Within HSEsol, the (10-11) surface plane of SnCa₃ (P6₃/m) (slab thickness = 12.4 Å) is found to have an average DOS within approximately ±0.2 eV of the Fermi level of 0.423 states/eV per atom.
Within PET-OMAD-S (machine-learned potential), AuCu₅Pt₄Ba₂ (Cmmm) is found to have a G_Hill of 41.82 GPa, a modulus of elasticity (Hill average) of 111.5 GPa, a maximum zone-centre vibrational frequency of the computational cell of 237.2 1/cm, an energy of mixing ΔE_mix (reference states: BaPt₂Au₃ and BaPt₂Cu₃, both in space group P6/mmm) of -7.958 meV/atom, a VRH Poisson's ratio of 0.333 and a longitudinal wave velocity of the polycrystalline aggregate of 3.710 km/s.
Within PBEsol, Zn₂BeMgTe₄ (P3m1) is found to have a calculated direct band gap of 1.652 eV.
V_{Sr}⁰ in Al₁₂Sr (I4/mmm) (Al-rich limit, 52-atom supercell) was studied in r²SCAN, where its formation enthalpy equals 1.8 eV.
Within vdW-DF2, Ga_{Si} (next to 4 Hf and 4 Si) in HfSi₂ (C2/c) (1 in every 20 substituted) (remark: doubtful: it includes the strain energy of another functional's geometry) is found to have a substitutional energy of -0.1 eV.
Within PET-OMAD-S (machine-learned potential), KCsS₂ (P-62m) is found to have a G_Hill of 9.26 GPa, a modulus of elasticity (Hill average) of 23.68 GPa, a single-crystal elastic constant C11 of 27.78 GPa, a single-crystal elastic constant C12 of 14.30 GPa, a single-crystal elastic constant C13 of 12.61 GPa and a single-crystal elastic constant C33 of 25.63 GPa.
The (100) surface plane of InCu₂Sc₂ (P4/mbm) (slab thickness = 14.3 Å) was studied in r2SCAN+SOC (remark: doubtful: it includes the strain energy of another functional's geometry), where its surface energy σ equals 1.6 J m-2.
Within PBEsol, LaNi2BiSb (P4/nmm) is found to have a ΔE_f of -0.6 eV atom⁻¹.
P_{Ge} (site 4 of 7) in SnGe₅ (Pmm2) (1 in every 20 substituted) was studied in r²SCAN, where its unit cell dimension a equals 4.151 Å, its b-axis length equals 12.36 Å, its lattice constant c equals 5.802 Å, its average distance from the impurity site to the 4 nearest atoms equals 2.438 Å and its volume change per atom equals 0.098 %.
Within PBEsol, Ni₃Pd₂Co₂ (R3m) is found to have a ΔE_f of 0.1 eV atom⁻¹.
Within HSE06, Sc_{Ag}⁰ in AgPd₂Sc₂ (P4/mbm) (30-atom supercell, elemental reference states) (remark: doubtful: it includes the strain energy of another functional's geometry) is found to have a formation enthalpy of -0.4 eV.
Within PBEsol+DMFT, the (10-10) surface plane of Fe₂Si (P-62m) (slab thickness = 5.6 Å) is found to have a calculated bandgap energy of 0.0 eV.
Within r²SCAN, Ga_{Sc}⁰ in GaIn₂Sc₂N₅ (R-3m) (30-atom supercell) is found to have a calculated widest gap in the density of states around E_F of 2.008 eV and a calculated energy separation between the highest filled and lowest empty states of 2.008 eV.
Within HSE06, the (010) surface plane of GaZnAgS₃ (Cm) (slab thickness = 7.6 Å) is found to have a calculated direct band gap of 3.062 eV.
As measured, bulk Al2Sr3O6 (Pa-3) has a band gap of 6.3 eV. The (101) surface plane of Al₂Sr₃O₆ (I4/mmm) (slab thickness = 3.7 Å) was studied in HSE06, where its calculated direct band gap equals 4.231 eV.
The (100) surface plane of Zn₂BaSb₂ (P4/nmm) (slab thickness = 12.6 Å) was studied in PBEsol, where its surface energy σ equals 0.5 J m-2.
The (100) surface of CdZn2S3 (Imm2) (9.7 Å film) was studied in vdW-DF-cx, where its calculated direct band gap equals 1.960 eV.
Within HSE06, Al_{Hg} (site 2 of 2) in HgCdMgS₃ (P3m1) (1 in every 6 substituted) is found to have a calculated energy separation between the highest filled and lowest empty states of 0.000 eV.
Within GAM, Ag_{Si} in β-Y₂Si₂O₇ (C2/m) (1 in every 6 substituted) is found to have a total magnetic moment per cell of 1 Bohr magnetons and a maximum spin magnetic moment on a single atom of 0.314 Bohr magnetons.
Within MVS, Ta_{Ti} (14-fold site) in WTi (I4/mmm) (1 in every 16 substituted) is found to have an average DOS within approximately ±0.4 eV of the Fermi level of 1.212 states/eV per atom.
Ga₆NiCa (P4/mmm) was studied in r2SCAN+rVV10, where its average DOS within approximately ±0.4 eV of the Fermi level equals 0.254 states/eV per atom.
Within HISS+SOC, the (100) surface plane of RhLaBa₂ (P4/nmm) (slab thickness = 6.1 Å) is found to have a calculated bandgap energy of 0.0 eV.
Bi_{Sn} in Sn₂CdTe₃ (I4/mmm) (1 in every 10 substituted) was studied in r²SCAN, where its substitutional energy equals 0.3 eV.
The (010) surface plane of Bi₃ScO₆ (P2₁/c) (slab thickness = 9.2 Å) was studied in r²SCAN, where its valence band maximum below the vacuum level equals 5.6 eV.